Computed values

Task: estimate the SevenNet-l3i5+D3(BJ) (machine-learned potential) result for Y6ScInN8 (C2/m).
Answer: formation energy -1.64 eV atom⁻¹

Task: estimate the PET-OMat-S (machine-learned potential) result for SbNbC2 (P63mc).
Answer: formation energy 0.68 eV atom⁻¹

Task: estimate the r2SCAN meta-GGA result for Cu2InGaO4 (C2/m).
Answer: formation energy -1.39 eV atom⁻¹

Q: What does vdW-DF-cx give for Fe6PtAu (P4/mmm) (remark: doubtful: it includes the strain energy of another functional's geometry)?
A: The formation energy is 0.07 eV atom⁻¹.

Q: What does GGA-PBE give for LiRu3Si2 (P6/mmm) (remark: doubtful: it includes the strain energy of another functional's geometry)?
A: The formation energy is -0.02 eV atom⁻¹.

Task: estimate the optB88-vdW result for BaSrZr2Te6 (P-6m2).
Answer: formation energy -1.20 eV atom⁻¹

Q: What does GGA-PBEsol give for SnSi3CGe3 (Pmm2)?
A: The formation energy is 0.24 eV atom⁻¹.

Q: What does GGA-PBE give for EuZn2CSe (P3m1)?
A: The formation energy is -0.28 eV atom⁻¹.

Task: estimate the MACE-MPA-0 (machine-learned potential) result for tetragonal CaTiO3.
Answer: formation energy -3.28 eV atom⁻¹
In the lab, CaTiO3 (orthorhombic perovskite, Pnma) shows a formation enthalpy of -1660.6 kJ/mol (298 K).

Task: estimate the rVV10 result for Mo4S5Se3 (Pm) (Pm site ordering, fraction of unlike pairs = 35%) (remark: doubtful: it includes the strain energy of another functional's geometry).
Answer: formation energy -0.79 eV atom⁻¹

Q: What does DFT-LDA give for Li4WO4 (I4/m) (remark: doubtful: it includes the strain energy of another functional's geometry)?
A: The formation energy is -2.20 eV atom⁻¹.

Q: What does r2SCAN meta-GGA give for Sc2YN3 (P-3m1) (remark: doubtful: it includes the strain energy of another functional's geometry)?
A: The formation energy is -2.10 eV atom⁻¹.

Q: What does PET-OMAD-S (machine-learned potential) give for Ta4WZrC6 (P3m1)?
A: The formation energy is -0.61 eV atom⁻¹.

Q: What does GGA-PBEsol give for MgCu2SnTe4 (I-4)?
A: The formation energy is -0.26 eV atom⁻¹.

Q: What does PBE+D3(BJ) give for Ta2NbSe2Te4 (Cm)?
A: The formation energy is -0.55 eV atom⁻¹.

Task: estimate the SevenNet-0 (machine-learned potential) result for BaSrZr2O6 (Pmm2).
Answer: formation energy -3.25 eV atom⁻¹

Task: estimate the DFT-LDA result for 2H-SiC (hexagonal wurtzite as starting point) (remark: doubtful: it includes the strain energy of another functional's geometry).
Answer: formation energy -0.27 eV atom⁻¹
In the lab, SiC (β, F-43m) shows a formation enthalpy of -65.27 kJ/mol (298.15 K).

Q: What does PET-OMAD-S+D3(BJ) (machine-learned potential) give for Sc3In2Al3N8 (Cm) (Cm site ordering, fraction of unlike pairs = 67%)?
A: The formation energy is -1.20 eV atom⁻¹.

Task: estimate the PBE+D3(BJ) result for WReS2Se2 (P-6m2).
Answer: formation energy -0.51 eV atom⁻¹

Task: estimate the PBE+U result for Li3Cd2VO6 (C2/m).
Answer: formation energy -1.96 eV atom⁻¹

Task: estimate the MACE-MPA-0 (machine-learned potential) result for NbZn2 (Fd-3m).
Answer: formation energy -0.17 eV atom⁻¹

Task: estimate the SevenNet-0 (machine-learned potential) result for TiMoCr2C2 (P4mm).
Answer: formation energy -0.39 eV atom⁻¹

Task: estimate the GGA-PBE result for PbSc2ZrO6 (I-42m) (remark: doubtful: it includes the strain energy of another functional's geometry).
Answer: formation energy -2.87 eV atom⁻¹

Q: What does PET-MAD-S 1.6 (machine-learned potential) give for ScAl2BSb4 (P3m1)?
A: The formation energy is -0.01 eV atom⁻¹.

Q: What does GGA-PBE give for Pb3HfNb2O9 (Cmmm)?
A: The formation energy is -2.19 eV atom⁻¹.

Q: What does PET-OMat-S (machine-learned potential) give for PbSi5C5Sn (Cm)?
A: The formation energy is 0.49 eV atom⁻¹.

Task: estimate the SevenNet-l3i5 (machine-learned potential) result for SrCdAsF (P4/nmm).
Answer: formation energy -1.87 eV atom⁻¹

Task: estimate the GGA-PBEsol result for CoMg3O4 (Pm).
Answer: formation energy -2.11 eV atom⁻¹

Task: estimate the r2SCAN meta-GGA result for MgAl2O4 spinel (Fd-3m) (remark: doubtful: it includes the strain energy of another functional's geometry).
Answer: formation energy -3.32 eV atom⁻¹
Experimentally, it has a formation enthalpy of -2299.1 kJ/mol, or -3.4041 eV/atom (298.15 K, oxide melt solution calorimetry).

Task: estimate the MACE-MPA-0 (machine-learned potential) result for Sn2HfZrO6 (P4/mmm).
Answer: formation energy -2.50 eV atom⁻¹

Task: estimate the GGA-PBEsol result for Sr2ZrCrO6 (P4/mmm).
Answer: formation energy -2.89 eV atom⁻¹

Q: What does DFT-LDA give for InBP2 (R3m) (remark: doubtful: it includes the strain energy of another functional's geometry)?
A: The formation energy is 0.12 eV atom⁻¹.